DFT results

1. a-SiO2 functionalized with OH at 4.1 groups/nm², intact adsorbed InMe3, coverage 0.69 × 10¹⁴ cm⁻²: r²SCAN on r²SCAN+rVV10 geometries (remark: one small patch, and a learned potential made the glass; the surface is metastable, as it has a lower form) adsorbate-induced vacuum level shift relative to the adsorbate-free surface -0.17 eV
2. Al2O3 (amorphous, 7.2 surface F per nm²), intact adsorbed SiH3(NiPr2), coverage 0.90 × 10¹⁴ cm⁻²: r²SCAN on r²SCAN+rVV10 geometries (remark: one small patch, and a learned potential made the glass; the surface is metastable, as it has a lower form; a bond of the surface opens) adsorbate-induced vacuum level shift relative to the adsorbate-free surface -1.51 eV
3. a-HfO2 functionalized with OH at 6.7 groups/nm², reacted HBr (split into Br (with no bond to the surface) and H (on O)), coverage 0.84 × 10¹⁴ cm⁻²: r²SCAN on r²SCAN+rVV10 geometries (remark: one small patch, and a learned potential made the glass; other products may be lower) adsorbate-induced vacuum level shift relative to the adsorbate-free surface 0.91 eV
4. clean Si(100)-p(2×2) with buckled dimers, intact adsorbed RuCp2, coverage 0.85 × 10¹⁴ cm⁻²: r²SCAN on r²SCAN+rVV10 geometries (remark: partly dissociated, with a bond stretched by over 18%) adsorbate-induced vacuum level shift relative to the adsorbate-free surface -1.27 eV
5. clean β-Si3N4(0001) slab, intact adsorbed H2S, coverage 0.67 × 10¹⁴ cm⁻²: r²SCAN on r²SCAN+rVV10 geometries (remark: the surface is metastable, as it has a lower form; at best metastable, as a reacted form is lower) adsorbate-induced vacuum level shift relative to the adsorbate-free surface -0.69 eV